Computed values

Within r²SCAN, rhombohedral K<sub>3</sub>Tl<sub>3</sub>CdF<sub>8</sub> (space group R-3m) is found to have a m<sub>e</sub>* of 0.67 m_0.
tetragonal FrRa<sub>2</sub>Cr<sub>2</sub>F<sub>11</sub> (space group I4/mmm) was studied in r2SCAN+U shifted to the HSE06 gap, where its long-wavelength refractive index equals 1.52, its optical permittivity ε<sub>opt</sub> equals 2.30, its n at 589 nm equals 1.53, its Δn (long-wavelength limit) equals 0.007, its birefringence (λ = 589 nm) equals 0.007 and its Abbe number (ν<sub>d</sub>) equals 81.
monoclinic LiWBr<sub>6</sub> (space group C2/m) was studied in r2SCAN+U+rVV10, where its energy above the hull (EAH) equals 23 meV per atom and its theoretical density equals 4.93 g/cm3.
Within r2SCAN+rVV10, tetragonal AgHg<sub>2</sub>InS<sub>4</sub> (space group I-42m) is found to have a K/G of 4.80, a longitudinal sound velocity of 3.56 km s⁻¹, a speed of sound (transverse waves) of 1.44 km s⁻¹, a Debye velocity of 1.63 km s⁻¹, a θ<sub>D</sub> of 166 K and a κ<sub>ph</sub>,min of 0.42 W/(m·K).